crystal, case, theory, remark, electronic contribution to the reaction energy [eV], "thermodynamic driving force as ΔG of reaction at 200 °C, each gas at 1 bar [eV]", "thermodynamic driving force as ΔG of reaction at 300 °C, each gas at 1 bar [eV]", "thermodynamic driving force as ΔG of reaction at 400 °C, each gas at 1 bar [eV]"
reaction CoCp(CO)2(g) + SiHCl3(g) + 3/2 H2(g) → CoSi(s) + CpH(g) + 2 CO(g) + 3 HCl(g), -, rev-vdW-DF2, "this method missed its lab check, putting depositions too far uphill", 2.78, 0.99, 0.62, 0.27
reaction 14/3 RhAl(s) + [RhCl(PF3)2]2(g) → 4 AlF3(s) + 28/9 Rh2P(s) + 4/9 RhP2(s) + 1/3 [AlCl3]2(g), -, rev-vdW-DF2, "this method missed its lab check, putting depositions too far uphill", -19.47, -18.06, -17.76, -17.47
reaction Rh(acac)(cod)(g) + 1/18 (CH3)3CNH2(g) → Rh(s) + 25/18 CH3CCH(g) + CH2CO(g) + 3 C2H4(g) + 1/18 HCN(g) + CO(g), "acac: acetylacetonate, cod: 1,5-cyclooctadiene", RPBE//rev-vdW-DF2, "this method missed its lab check, putting depositions too far uphill", 5.17, 0.00, -0.96, -1.91
reaction IrH(PF3)4(g) + Al(CH3)3(g) → IrAl(s) + 4 PF3(g) + C2H6(g) + CH4(g), -, rev-vdW-DF2, "this method missed its lab check, putting depositions too far uphill", -1.15, -3.80, -4.33, -4.84
reaction [NiCl2]2(g) + 4 SiHCl3(g) → Ni2Si(s) + 3 SiCl4(g) + 4 HCl(g), -, rev-vdW-DF2, "this method missed its lab check, putting depositions too far uphill", -3.40, -4.05, -4.17, -4.30
reaction MoO2Cl2(g) + 4 BH3(g) → Mo(s) + 2 BH2Cl(g) + 2 BH2OH(g) + H2(g), -, rev-vdW-DF2, "this method missed its lab check, putting depositions too far uphill", -4.28, -4.02, -4.02, -4.01
reaction Ru(chd)(CO)3(g) + SiHCl3(g) → RuSi(s) + C6H6(g) + 3 CO(g) + 3 HCl(g), "chd: 1,3-cyclohexadiene", optB88-vdW//rev-vdW-DF2, "this method missed its lab check, putting depositions too far uphill", 3.83, 0.12, -0.57, -1.25
reaction 2 WOF4(g) + 3 SiHCl3(g) + 3 H2(g) → W(s) + WO2F2(g) + 3 SiF2(g) + 9 HCl(g), -, rev-vdW-DF2, "this method missed its lab check, putting depositions too far uphill", 7.36, 3.41, 2.63, 1.85
the reaction Ru(EtCp)2(g) + Al(CH3)3(g) → RuAl(s) + 17/7 cyclo[C(CHCH3)CHCHCHCH](g) + 53/14 H2(g), -, r2SCAN+rVV10//rev-vdW-DF2, "this method missed its lab check, putting depositions too far uphill", 3.26, 0.05, -0.47, -1.00
the reaction Cu(P(CH3)3)(acac)(g) + 3 Al(CH3)3(g) → CuAl2(s) + Al(acac)(CH3)2(g) + P(CH3)3(g) + 7/16 CH2CCHCCH(g) + 77/16 CH4(g), acac: acetylacetonate, rev-vdW-DF2, "this method missed its lab check, putting depositions too far uphill", -3.42, -4.60, -4.84, -5.07
reaction 3 Ni(CH2CHCH2)2(g) + H2(g) + SiH4(g) → Ni3Si(s) + 6 CH3CHCH2(g), -, optB88-vdW//rev-vdW-DF2, "this method missed its lab check, putting depositions too far uphill", -6.73, -7.47, -7.73, -7.98
"reaction WO2Cl2(g) + 10 SiH3Cl(g) → WSi2(s) + 6 SiCl2(g) + 2 SiO(g) + 15 H2(g), per WO2Cl2 consumed", -, optB88-vdW//rev-vdW-DF2, "this method missed its lab check, putting depositions too far uphill", 9.03, 1.26, -0.18, -1.64